Calculated properties

Crystal & Space group & Method & Formation energy [eV per atom] \\
\hline
InRu5Sc6 & Immm & r2SCAN & -0.60 \\